Relaxed structures from a DFT study of Si on Hf's site near the interface of orthorhombic Hf0.5Zr0.5O2(100) on amorphous SiO2

They can include metastable forms and reference structures, such as a clean host or a free molecule. Learned potentials proposed many of the starting structures, and made any amorphous part.

A periodic cell (Hf24O174Si38Zr25), relaxed in r2SCAN:
261
Lattice="11.3069 0 0 0.0483 11.343 0 0 0 25.8547" pbc="T T T"
O 11.179 10.274 0.033
O 6.71 1.071 0.122
O 2.851 6.015 0.177
O 4.916 7.656 0.229
O 7.241 8.842 0.243
O 9.291 1.877 0.27
O 0.319 6.783 0.314
O 4.868 4.134 0.365
O 2.435 10.93 0.383
Zr 9.091 4.124 0.921
Hf 1.066 4.972 0.931
Zr 2.402 1.85 0.952
Hf 3.541 9.305 1.071
Zr 11.277 8.608 1.19
Hf 5.895 2.789 1.318
Zr 4.628 5.837 1.298
Zr 6.814 10.706 1.254
Hf 10.451 0.612 1.425
Hf 8.212 7.404 1.388
O 8.78 10.742 1.728
O 4.238 1.613 1.773
O 10.895 3.691 1.806
O 6.58 6.201 1.831
O 1.844 8.457 1.885
O 0.925 1.092 2.444
O 7.667 3.33 2.372
O 2.004 3.426 2.432
O 5.31 10.105 2.409
O 8.879 5.614 2.573
O 9.891 7.929 2.551
O 6.49 1.029 2.696
O 3.201 5.592 2.681
O 4.146 7.932 2.662
O 11.014 10.24 2.689
O 0.683 6.131 2.929
O 5.264 4.037 2.972
O 7.466 8.681 2.957
O 3.006 10.735 3.043
O 9.777 1.635 3.093
Zr 4.605 0.548 3.616
Zr 0.24 2.866 3.61
Zr 7.038 5.13 3.635
Zr 2.412 7.326 3.62
Zr 9.237 9.691 3.714
Hf 7.934 1.834 3.974
Hf 3.409 4.081 4.032
Hf 10.287 6.296 4.011
Hf 5.635 8.614 3.971
Hf 1.25 10.89 3.965
O 3.439 1.984 4.462
O 10.321 4.246 4.505
O 5.809 6.554 4.451
O 1.23 8.796 4.495
O 8.102 11.132 4.533
O 0.47 1.28 5.007
O 7.298 3.553 4.972
O 5.033 10.366 5.045
O 2.716 5.818 5.135
O 9.565 8.095 5.05
O 6.12 1.328 5.225
O 8.44 5.845 5.224
O 1.652 3.553 5.258
O 3.929 8.094 5.268
O 10.697 10.378 5.264
O 4.691 4.292 5.683
O 0.163 6.517 5.728
O 6.957 8.84 5.665
O 2.402 11.081 5.749
O 9.127 2.021 5.782
Zr 2.235 1.794 6.313
Zr 9.055 4.104 6.318
Zr 4.573 6.354 6.283
Zr 0.082 8.62 6.259
Zr 6.831 10.966 6.28
Hf 10.288 0.588 6.539
Hf 5.861 2.884 6.627
Hf 8.095 7.449 6.593
Hf 3.636 9.695 6.612
Hf 1.342 5.13 6.675
O 6.405 6.322 7.122
O 1.921 8.566 7.134
O 4.075 1.794 7.181
O 10.904 3.974 7.213
O 8.679 10.807 7.178
O 7.488 3.652 7.542
O 0.622 1.211 7.611
O 9.898 7.969 7.647
O 3.137 5.656 7.701
O 5.39 10.238 7.659
O 6.512 1.161 7.793
O 11.053 10.219 7.83
O 8.785 5.731 7.873
O 4.26 8.012 7.88
O 1.951 3.387 7.983
O 7.528 8.595 8.345
O 5.207 3.967 8.428
O 0.753 6.279 8.353
O 3.051 10.911 8.357
O 9.383 1.902 8.676
Zr 4.842 0.704 8.867
Zr 6.942 5.185 8.913
Zr 2.509 7.442 8.883
Zr 9.272 9.696 8.857
Zr 0.112 2.921 8.996
Hf 10.21 6.445 9.197
Hf 1.228 10.836 9.158
Hf 5.702 8.738 9.288
Hf 3.423 4.068 9.351
O 5.7 6.645 9.689
O 1.229 8.788 9.66
Si 8.247 1.566 9.829
O 10.326 4.401 9.893
O 8.415 11.26 10.019
O 0.632 1.235 10.123
O 3.681 1.995 10.079
O 5.256 10.583 10.242
O 2.726 5.864 10.273
O 9.636 8.185 10.255
O 6.64 1.546 10.438
O 8.463 6.044 10.431
O 10.765 10.383 10.421
O 1.609 3.546 10.63
O 7.259 3.909 10.58
O 3.924 8.29 10.566
O 0.044 6.577 11.041
O 7.037 8.968 10.953
O 4.635 4.363 11.065
O 2.267 10.855 11.12
O 9.101 2.145 11.184
Zr 2.231 1.569 11.5
Zr 9.017 4.348 11.526
Zr 4.469 6.472 11.451
Zr 0.186 8.659 11.474
Zr 6.796 10.932 11.7
Hf 10.111 0.362 11.784
Hf 1.253 5.27 11.865
Hf 8.26 7.59 11.858
Hf 5.957 3.165 12.057
O 6.396 6.42 12.183
O 1.88 8.263 12.325
Hf 3.374 9.574 12.375
O 10.87 3.983 12.533
O 8.517 11.098 12.631
O 0.318 1.49 12.653
O 3.025 5.837 12.847
O 6.022 1.302 12.916
O 9.923 8.2 12.908
O 3.425 0.897 13.002
O 8.78 5.842 13.036
O 11.042 10.326 13.036
O 5.236 10.404 13.131
O 4.63 7.8 13.208
O 1.929 3.294 13.264
O 7.441 3.837 13.318
Si 0.318 2.893 13.436
O 7.31 8.34 13.544
O 4.557 3.408 13.564
Si 6.121 7.293 13.593
Si 4.821 0.546 13.747
O 0.817 5.856 13.793
Si 10.372 9.254 14.076
Si 7.811 5.193 14.201
O 2.722 9.866 14.241
Si 2.299 6.129 14.34
Si 3.198 3.52 14.382
O 6.498 6.088 14.655
O 11.104 2.7 14.902
O 0.333 8.679 14.875
O 2.918 4.888 15.183
O 2.568 7.432 15.234
Si 1.902 8.912 15.236
O 9.231 9.591 15.168
O 4.879 0.76 15.364
O 2.901 2.351 15.472
O 8.697 5.013 15.536
O 0.396 0.277 15.994
Si 11.107 1.758 16.213
Si 4.161 1.863 16.355
O 5.08 3.204 16.55
O 9.555 7.355 16.505
O 9.543 1.577 16.582
Si 9.237 8.943 16.671
Si 9.437 5.768 16.775
O 1.806 9.53 16.751
O 10.827 4.987 17.07
Si 0.575 10.491 17.179
O 0.581 2.61 17.343
O 7.524 3.077 17.313
O 10.471 9.694 17.428
O 7.807 9.142 17.457
Si 8.717 2.152 17.843
Si 6.074 3.597 17.766
O 3.738 1.39 17.853
Si 11.103 3.785 18.139
O 6.139 5.166 18.183
O 8.679 5.568 18.174
O 0.881 11.336 18.527
O 8.09 0.905 18.641
O 9.751 3.061 18.711
Si 7.087 8.909 18.923
O 5.603 2.74 19.054
Si 7.373 5.811 19.057
O 5.468 9.035 19.184
Si 4.288 1.843 19.334
O 7.347 7.384 19.346
O 0.671 4.304 19.363
O 1.268 6.888 19.69
O 7.778 9.967 19.932
Si 8.444 0.067 19.972
Si 0.314 10.943 19.99
O 4.728 0.524 20.132
O 0.547 9.363 20.078
O 10.065 11.24 20.101
O 3.317 2.661 20.364
Si 1.163 5.425 20.383
O 3.08 8.717 20.395
O 7.495 5.059 20.474
Si 1.546 8.224 20.57
Si 4.685 8.775 20.605
O 2.635 5.094 20.927
O 0.984 0.432 21.151
O 7.973 0.936 21.224
O 5.088 4.369 21.194
Si 3.579 3.9 21.417
O 5.179 7.423 21.354
Si 4.692 0.149 21.713
Si 6.579 4.615 21.726
O 0.182 5.515 21.673
O 5.056 9.919 21.695
O 1.085 7.931 22.1
O 7.195 3.254 22.311
O 3.266 0.421 22.36
Si 7.236 1.655 22.431
Si 1.696 0.651 22.568
O 5.755 1.027 22.554
Si 0.45 6.62 22.835
O 6.48 5.765 22.865
Si 5.443 7.014 22.904
O 3.388 3.655 23.015
O 1.397 2.133 23.147
O 4.065 6.676 23.661
O 10.391 6.791 23.673
O 6.146 8.222 23.747
O 1.238 10.917 23.678
O 8.107 1.368 23.769
O 1.598 6.2 23.875
Si 2.512 2.851 24.125
Si 2.806 6.948 24.678
O 3.306 1.734 24.964
O 2.634 8.48 25.166
Si 7.921 1.898 25.26
Si 10.174 6.456 25.261
Si 5.855 8.679 25.252
Si 1.134 11.102 25.264
O 1.865 3.591 25.472
O 10.67 4.804 25.497
O 7.432 3.406 25.592
O 5.185 10.107 25.63
O 0.579 1.231 25.772
O 8.625 5.909 25.802
O 9.668 8 25.85

A periodic cell (Hf24O174Si38Zr25), relaxed in r2SCAN:
261
Lattice="11.3069 0 0 0.0483 11.343 0 0 0 25.8547" pbc="T T T"
O 9.695 7.998 -0.001
O 11.195 10.278 0.035
O 6.74 1.072 0.176
O 2.882 6.014 0.164
O 4.952 7.658 0.222
O 7.273 8.849 0.241
O 9.315 1.889 0.276
O 0.354 6.79 0.308
O 4.882 4.121 0.392
O 2.455 10.922 0.376
Zr 9.121 4.126 0.939
Zr 2.424 1.853 0.96
Hf 1.096 4.985 0.95
Hf 3.564 9.293 1.041
Zr 11.303 8.613 1.189
Zr 4.651 5.84 1.296
Zr 6.841 10.691 1.283
Hf 10.474 0.623 1.436
Hf 5.915 2.786 1.357
Hf 8.238 7.406 1.389
O 8.808 10.756 1.738
O 4.251 1.611 1.79
O 10.931 3.692 1.821
O 6.605 6.204 1.834
O 1.873 8.457 1.875
O 7.696 3.326 2.4
O 5.316 10.1 2.406
O 0.948 1.098 2.46
O 2.039 3.418 2.466
O 8.908 5.619 2.575
O 9.915 7.937 2.552
O 3.212 5.595 2.668
O 4.169 7.928 2.652
O 11.05 10.245 2.686
O 6.48 1.035 2.766
O 0.71 6.147 2.924
O 7.486 8.7 2.947
O 5.29 4.051 2.991
O 9.805 1.636 3.109
O 3.018 10.751 3.053
Zr 4.594 0.524 3.632
Zr 0.271 2.868 3.632
Zr 7.066 5.136 3.639
Zr 2.437 7.342 3.62
Zr 9.284 9.7 3.718
Hf 7.963 1.829 4.009
Hf 3.441 4.098 4.037
Hf 10.319 6.311 4.014
Hf 5.652 8.613 3.96
Hf 1.258 10.909 3.99
O 3.536 2.009 4.515
O 10.362 4.267 4.508
O 5.824 6.558 4.45
O 1.254 8.809 4.493
O 8.12 11.115 4.514
O 0.535 1.3 5.041
O 7.315 3.567 4.991
O 2.758 5.828 5.13
O 9.594 8.105 5.056
O 5.084 10.369 5.05
O 8.466 5.854 5.21
O 1.707 3.554 5.27
O 3.952 8.123 5.268
O 10.731 10.405 5.266
O 6.248 1.31 5.408
O 4.726 4.299 5.713
O 0.204 6.527 5.721
O 6.978 8.831 5.659
O 2.476 11.103 5.744
O 9.181 2.039 5.756
Zr 2.325 1.799 6.337
Zr 9.089 4.115 6.307
Zr 4.589 6.39 6.288
Zr 0.115 8.645 6.262
Zr 6.909 10.886 6.287
Hf 10.323 0.632 6.603
Hf 8.131 7.438 6.598
Hf 3.693 9.736 6.647
Hf 5.892 2.94 6.66
Hf 1.37 5.136 6.674
O 6.425 6.312 7.112
O 1.96 8.596 7.138
O 8.73 10.746 7.134
O 4.222 1.734 7.236
O 10.94 3.954 7.194
O 0.729 1.185 7.615
O 7.542 3.658 7.572
O 9.928 7.965 7.643
O 3.159 5.68 7.699
O 5.465 10.331 7.696
O 8.813 5.741 7.839
O 11.092 10.214 7.814
O 4.302 8.048 7.877
O 1.997 3.373 7.973
O 6.835 1.247 8.156
O 0.77 6.277 8.343
O 7.531 8.57 8.339
O 5.214 3.962 8.449
O 3.093 10.903 8.384
O 9.496 1.671 8.496
Zr 9.304 9.673 8.848
Zr 6.943 5.212 8.918
Zr 2.528 7.457 8.888
Zr 4.902 0.739 9
Zr 0.125 2.883 8.973
Hf 1.258 10.826 9.148
Hf 10.228 6.434 9.187
Hf 5.724 8.729 9.323
Hf 3.419 4.071 9.376
Si 8.047 1.424 9.453
O 5.673 6.638 9.686
O 1.214 8.777 9.655
O 10.309 4.372 9.83
O 8.294 11.178 9.944
O 0.622 1.214 10.117
O 3.643 1.98 10.108
O 9.615 8.163 10.25
O 2.699 5.856 10.265
O 5.187 10.538 10.288
O 8.446 6.008 10.381
O 10.722 10.388 10.361
O 6.499 1.479 10.545
O 1.578 3.531 10.616
O 7.135 3.925 10.578
O 3.894 8.26 10.568
O 8.987 2.124 10.864
O 11.329 6.572 11.027
O 7.009 8.945 10.983
O 4.574 4.342 11.095
O 2.233 10.838 11.127
Zr 8.951 4.262 11.426
Zr 2.183 1.553 11.526
Zr 4.433 6.443 11.47
Zr 0.15 8.68 11.466
Hf 10.021 0.429 11.641
Zr 6.75 10.943 11.734
Hf 1.198 5.249 11.851
Hf 8.242 7.545 11.853
Hf 5.907 3.102 12.066
O 6.369 6.399 12.163
O 1.837 8.266 12.324
Hf 3.349 9.555 12.365
O 10.8 3.95 12.488
O 0.225 1.486 12.609
O 8.489 11.186 12.594
O 2.956 5.83 12.84
O 9.889 8.186 12.9
O 10.961 10.34 12.94
O 3.393 0.869 13.009
O 5.995 1.272 13.019
O 8.745 5.777 12.966
O 4.608 7.753 13.225
O 5.198 10.371 13.156
O 1.863 3.253 13.263
O 7.425 3.764 13.294
Si 0.24 2.877 13.416
O 4.49 3.381 13.562
Si 6.105 7.245 13.59
O 7.302 8.285 13.555
Si 4.771 0.504 13.791
O 0.747 5.816 13.78
Si 10.324 9.297 14.027
Si 7.805 5.133 14.153
O 2.711 9.85 14.237
Si 2.225 6.108 14.331
Si 3.135 3.494 14.382
O 6.486 6.016 14.623
O 0.289 8.74 14.833
O 11.027 2.684 14.883
O 9.192 9.631 15.133
O 2.849 4.868 15.173
O 2.48 7.414 15.222
Si 1.857 8.914 15.218
O 4.795 0.709 15.409
O 2.843 2.334 15.483
O 8.711 4.991 15.481
O 0.364 0.286 15.985
Si 11.063 1.76 16.208
Si 4.1 1.846 16.372
O 9.515 7.369 16.439
O 5.037 3.179 16.54
O 9.509 1.565 16.611
Si 9.202 8.957 16.626
Si 9.414 5.781 16.719
O 1.765 9.525 16.735
O 10.812 5.025 17.052
Si 0.539 10.492 17.162
O 0.543 2.633 17.318
O 7.489 3.08 17.306
O 7.774 9.15 17.42
O 10.432 9.697 17.403
Si 6.033 3.594 17.747
O 3.681 1.398 17.879
Si 8.689 2.176 17.858
Si 11.084 3.818 18.116
O 6.093 5.169 18.148
O 8.632 5.584 18.105
O 0.856 11.334 18.511
O 8.062 0.952 18.692
O 9.727 3.109 18.697
Si 7.073 8.918 18.894
O 5.565 2.755 19.047
Si 7.337 5.815 19.006
O 5.46 9.065 19.181
Si 4.261 1.851 19.346
O 0.668 4.332 19.334
O 7.312 7.386 19.306
O 1.284 6.907 19.688
O 7.793 9.957 19.901
Si 8.438 0.066 19.984
Si 0.309 10.954 19.985
O 4.725 0.538 20.14
O 0.547 9.376 20.085
O 10.062 11.257 20.099
O 3.299 2.66 20.39
O 7.476 5.055 20.418
Si 1.168 5.439 20.367
O 3.085 8.744 20.411
Si 1.553 8.241 20.574
Si 4.692 8.8 20.609
O 2.637 5.1 20.918
O 0.983 0.448 21.144
O 5.085 4.365 21.205
O 7.964 0.871 21.276
O 5.192 7.444 21.347
Si 3.574 3.908 21.428
Si 4.692 0.166 21.722
Si 6.59 4.614 21.694
O 0.189 5.525 21.659
O 5.075 9.939 21.702
O 1.091 7.94 22.102
O 7.225 3.254 22.267
O 3.26 0.419 22.365
Si 7.232 1.659 22.442
Si 1.692 0.659 22.565
O 5.736 1.064 22.566
O 6.514 5.772 22.828
Si 0.466 6.62 22.829
Si 5.474 7.017 22.889
O 3.38 3.673 23.027
O 1.399 2.139 23.157
O 4.101 6.666 23.653
O 10.413 6.781 23.678
O 6.179 8.219 23.741
O 1.234 10.926 23.677
O 8.088 1.387 23.792
O 1.625 6.196 23.857
Si 2.516 2.856 24.135
Si 2.836 6.938 24.66
O 3.315 1.736 24.967
O 2.67 8.473 25.147
Si 5.89 8.683 25.245
Si 7.931 1.906 25.288
Si 10.202 6.453 25.267
Si 1.148 11.108 25.265
O 1.883 3.593 25.493
O 10.698 4.806 25.518
O 7.442 3.412 25.627
O 5.218 10.11 25.627
O 0.601 1.234 25.786
O 8.651 5.907 25.807

A periodic cell (Hf24O174Si38Zr25, charge -1, net moment 1 μB), relaxed in r2SCAN:
261
Lattice="11.3069 0 0 0.0483 11.343 0 0 0 25.8547" pbc="T T T"
O 9.691 7.981 0.001
O 11.197 10.254 0.024
O 6.735 1.056 0.15
O 2.879 6.002 0.152
O 4.942 7.645 0.226
O 7.266 8.833 0.244
O 9.314 1.867 0.269
O 0.355 6.776 0.304
O 4.884 4.113 0.375
O 2.452 10.915 0.376
Zr 9.119 4.109 0.935
Zr 2.417 1.833 0.965
Hf 1.098 4.976 0.967
Hf 3.561 9.299 1.08
Zr 11.303 8.595 1.191
Hf 5.907 2.772 1.341
Zr 4.643 5.825 1.297
Zr 6.84 10.684 1.278
Hf 10.47 0.598 1.433
Hf 8.232 7.386 1.39
O 8.806 10.73 1.721
O 4.25 1.59 1.777
O 10.927 3.671 1.813
O 6.599 6.183 1.827
O 1.869 8.435 1.877
O 7.689 3.304 2.386
O 5.323 10.071 2.405
O 0.947 1.071 2.455
O 2.028 3.394 2.455
O 9.915 7.912 2.55
O 8.901 5.596 2.564
O 6.481 1.013 2.73
O 3.189 5.569 2.651
O 4.162 7.899 2.658
O 11.042 10.223 2.678
O 0.698 6.118 2.919
O 7.486 8.66 2.949
O 5.278 4.032 2.974
O 3.023 10.711 3.025
O 9.799 1.612 3.094
Zr 4.612 0.505 3.633
Zr 0.264 2.843 3.627
Zr 7.061 5.109 3.636
Zr 2.433 7.316 3.635
Zr 9.277 9.67 3.723
Hf 7.955 1.8 4
Hf 3.428 4.075 4.031
Hf 10.306 6.289 4.015
Hf 5.651 8.576 3.967
Hf 1.268 10.868 3.982
O 5.816 6.518 4.446
O 3.514 1.981 4.474
O 10.347 4.236 4.492
O 1.246 8.778 4.486
O 8.096 11.083 4.489
O 0.523 1.267 5.031
O 7.299 3.534 4.979
O 5.066 10.33 5.034
O 2.746 5.801 5.123
O 9.575 8.077 5.054
O 1.692 3.531 5.25
O 8.46 5.822 5.201
O 6.197 1.279 5.328
O 3.949 8.081 5.268
O 10.732 10.363 5.253
O 9.171 1.998 5.736
O 4.7 4.261 5.706
O 0.183 6.502 5.713
O 6.962 8.79 5.655
O 2.472 11.073 5.723
Zr 2.326 1.78 6.328
Zr 9.085 4.087 6.298
Zr 4.587 6.352 6.309
Zr 0.088 8.611 6.28
Zr 6.868 10.86 6.274
Hf 10.371 0.604 6.571
Hf 5.862 2.89 6.644
Hf 8.113 7.401 6.614
Hf 3.664 9.691 6.649
Hf 1.359 5.116 6.676
O 6.42 6.259 7.123
O 1.937 8.538 7.117
O 8.715 10.754 7.104
O 4.189 1.691 7.194
O 10.929 3.936 7.177
O 0.78 1.151 7.624
O 7.546 3.574 7.558
O 9.902 7.951 7.65
O 3.149 5.651 7.697
O 5.427 10.266 7.673
O 8.799 5.692 7.838
O 11.069 10.208 7.817
O 1.97 3.389 7.946
O 4.275 7.993 7.876
O 6.722 1.16 7.967
O 0.75 6.255 8.342
O 7.522 8.562 8.311
O 9.616 1.625 8.39
O 5.215 3.897 8.447
O 3.051 10.83 8.378
Zr 2.499 7.436 8.9
Zr 9.251 9.701 8.868
Zr 4.801 0.676 9.036
Si 8.059 1.46 9.014
Zr 0.149 2.907 8.998
Zr 6.965 5.11 8.973
Hf 10.197 6.405 9.207
Hf 1.216 10.864 9.168
Hf 5.724 8.67 9.304
Hf 3.406 4.04 9.363
O 5.685 6.561 9.68
O 1.217 8.809 9.651
O 10.281 4.339 9.83
O 8.177 11.316 9.796
O 3.419 1.947 9.903
O 0.547 1.232 10.165
O 9.618 8.167 10.237
O 2.706 5.838 10.265
O 5.128 10.418 10.252
O 8.437 6.001 10.393
O 10.667 10.416 10.359
O 1.56 3.563 10.625
O 3.885 8.184 10.555
O 5.946 1.427 10.711
O 7.129 3.89 10.675
O 7.036 8.957 10.92
O 0.028 6.586 11.014
O 4.525 4.253 11.11
O 2.265 10.881 11.147
O 9.229 2.242 11.433
Zr 0.13 8.704 11.448
Zr 2.199 1.595 11.536
Zr 8.973 4.223 11.547
Zr 4.461 6.381 11.458
Hf 10.081 0.488 11.725
Zr 6.714 11.016 11.672
Hf 8.248 7.569 11.842
Hf 1.228 5.307 11.887
Hf 5.9 3.053 12.134
O 6.381 6.42 12.168
O 1.821 8.273 12.304
Hf 3.379 9.507 12.297
O 10.903 4.062 12.544
O 8.501 11.035 12.453
O 0.361 1.514 12.702
O 3.005 5.87 12.867
O 9.909 8.211 12.897
O 3.556 1.134 12.953
O 8.756 5.833 13.02
O 11.008 10.367 12.982
O 5.151 10.449 13.09
O 6.187 1.281 13.222
O 4.62 7.802 13.184
O 1.928 3.366 13.287
Si 0.315 2.944 13.435
O 7.437 3.815 13.358
O 7.297 8.342 13.523
Si 6.111 7.295 13.576
O 4.583 3.514 13.67
Si 4.837 0.571 13.797
O 0.794 5.941 13.807
Si 10.349 9.309 14.03
Si 7.795 5.187 14.186
O 2.707 9.926 14.157
Si 3.187 3.59 14.416
Si 2.275 6.192 14.352
O 6.486 6.099 14.645
O 11.071 2.77 14.898
O 0.312 8.764 14.858
O 9.21 9.63 15.139
O 2.876 4.958 15.22
O 2.56 7.515 15.213
Si 1.891 8.995 15.177
O 4.747 0.71 15.429
O 2.858 2.417 15.501
O 8.686 5.043 15.533
O 0.376 0.339 15.97
Si 11.088 1.817 16.195
Si 4.095 1.875 16.38
O 9.551 7.393 16.498
O 9.532 1.624 16.591
O 5.061 3.185 16.575
Si 9.234 8.982 16.638
O 1.813 9.616 16.699
Si 9.425 5.804 16.756
O 10.82 5.038 17.079
Si 0.565 10.545 17.142
O 0.569 2.654 17.334
O 7.51 3.098 17.351
O 7.806 9.176 17.441
O 10.465 9.74 17.399
Si 6.049 3.599 17.782
O 3.668 1.431 17.89
Si 8.721 2.19 17.861
Si 11.103 3.83 18.134
O 6.11 5.174 18.19
O 8.659 5.597 18.154
O 0.815 0.033 18.505
O 8.117 0.935 18.667
O 9.755 3.107 18.722
Si 7.093 8.932 18.904
Si 7.356 5.828 19.037
O 5.577 2.752 19.078
O 5.476 9.071 19.184
O 7.33 7.403 19.324
Si 4.257 1.861 19.355
O 0.695 4.335 19.351
O 1.309 6.911 19.691
O 7.797 9.975 19.922
Si 8.464 0.074 19.983
O 0.587 9.388 20.047
Si 0.333 10.965 19.975
O 4.702 0.532 20.137
O 10.083 11.242 20.129
O 3.307 2.671 20.412
Si 1.187 5.447 20.379
O 3.105 8.742 20.43
O 7.491 5.079 20.457
Si 1.567 8.249 20.573
Si 4.713 8.801 20.614
O 2.65 5.111 20.944
O 1.014 0.446 21.139
O 7.981 0.919 21.247
O 5.097 4.372 21.226
O 5.214 7.446 21.351
Si 3.584 3.916 21.451
Si 4.7 0.167 21.719
Si 6.598 4.627 21.722
O 0.192 5.539 21.658
O 5.099 9.944 21.702
O 1.067 7.962 22.092
O 7.236 3.268 22.294
O 3.276 0.408 22.382
Si 7.247 1.67 22.435
O 5.751 1.074 22.544
Si 1.706 0.656 22.569
Si 0.461 6.636 22.828
O 6.513 5.78 22.858
Si 5.473 7.026 22.9
O 3.389 3.676 23.047
O 1.412 2.137 23.152
O 4.093 6.679 23.647
O 10.407 6.777 23.678
O 6.171 8.23 23.748
O 1.236 10.921 23.671
O 8.101 1.373 23.779
O 1.626 6.217 23.846
Si 2.52 2.85 24.147
Si 2.833 6.948 24.667
O 3.317 1.724 24.968
O 2.665 8.477 25.157
Si 7.934 1.889 25.279
Si 10.2 6.438 25.268
Si 5.878 8.675 25.258
Si 1.148 11.091 25.262
O 1.881 3.58 25.499
O 10.7 4.794 25.516
O 7.446 3.396 25.611
O 5.209 10.103 25.637
O 0.595 1.217 25.778
O 8.648 5.89 25.799
